Computed values

## GeO4Tc (Cmmm, No. 65)
DFT (r2SCAN) results
shear modulus: 116 GPa
Young's modulus: 300 GPa

## Zr3V5Bi (Ama2)
DFT (r2SCAN) results
shear modulus: 46 GPa
Young's modulus: 121 GPa

## Fe9Sn (Cmmm, No. 65)
DFT (r2SCAN) results
shear modulus: 57 GPa
Young's modulus: 153 GPa

## BaHfS2Se (P212121, No. 19)
r2SCAN+rVV10 results
shear modulus: 37 GPa
Young's modulus: 96 GPa